Simulation summary

Crystal, Symmetry, System, Functional, Remark, Result
Sb2B2N3P, "R3m, rhombohedral", -, r2SCAN+rVV10, "doubtful: the average over energy may be far from the value at the Fermi level itself, and can even change the other way", electronic DOS in a window of about ±0.2 eV centered on the Fermi energy 0.250 states/eV per atom
Ti3Pd4, I4/mmm, -, PET-OMat-S (machine-learned potential), -, volume 16 Å3/atom
GaIn5As3Sb3, "Pmm2, orthorhombic", -, N12, -, volume 30 Å3/atom
CoZr4N5, "I4/m, tetragonal", FM spin arrangement, HISS, -, electronic DOS in a window of about ±0.4 eV centered on the Fermi energy 0.160 states/eV per atom; spin polarisation near the Fermi level 10.21 %; largest local spin magnetic moment μ_spin 2.098 Bohr magnetons
CdSn4Se5, "I4/m, tetragonal", at 3 gigapascals, PET-MAD-S 1.6 (machine-learned potential), -, volume 25 Å3/atom
NbV2C, "Cmcm, orthorhombic", -, SCAN, -, electronic DOS in a window of about ±0.2 eV centered on the Fermi energy 0.462 states/eV per atom
C12H6N2O2S2, "P21/c, monoclinic", at 2 gigapascals, rVV10, doubtful: the cell isn't fully relaxed, CBM effective mass 2.45 m_e
C10H7F2N3O, P-1, at 0.5 GPa, PBEsol+D3, -, calculated bandgap energy 3.2 eV
Ba2LaIrO6, "C2/m, monoclinic", -, N12, -, total magnetic moment per atom 0.2 μ_B/atom
Ti2Tl3, "Fdd2, orthorhombic", -, PET-OMat-S (machine-learned potential), without LO-TO splitting, highest Γ-point phonon frequency 193 cm-1
Rh2Pt5, C2/m, -1% uniaxial strain along [100], LDA (VWN), -, electronic DOS in a window of about ±0.2 eV centered on the Fermi energy 1.850 states/eV per atom
Y2PdAg, "Fm-3m, cubic", -, PET-OMat-S (machine-learned potential), -, modulus of rigidity (Hill average) 23.31 GPa; E_VRH 63.46 GPa; elastic stiffness constant C11 96.95 GPa; elastic stiffness constant C12 66.08 GPa; elastic stiffness constant C44 30.72 GPa; isotropic Poisson ratio (VRH) 0.361
Nb3TeI7, "P3m1, trigonal", -, r2SCAN+D3(BJ), -, volume 32 Å3/atom
NdAlSi2, "P-3m1, trigonal", "biaxially strained by +2.4% in the (0001) plane, cell otherwise fixed", HSE06, -, calculated bandgap energy 0.0 eV
SrSiF6, "R-3, rhombohedral", -, r²SCAN, -, strong optical absorption onset E_onset at 10 μm⁻¹ 9.694 eV; reflectivity R(λ = 589 nm) 2.723 %; real part of the complex refractive index at 589 nm 1.395; Im(ñ) at 589 nm 0.000; real part of the complex refractive index at 193 nm 1.456; Im(ñ) at 193 nm 0.000
Pd3S, Cmcm, +3% uniaxial strain along [100], r²SCAN, -, electronic DOS in a window of about ±0.2 eV centered on the Fermi energy 0.368 states/eV per atom; E(ε) − E(0) 4.697 meV per atom; longitudinal stress in uniaxial tension (+) or compression (−) 2.885 GPa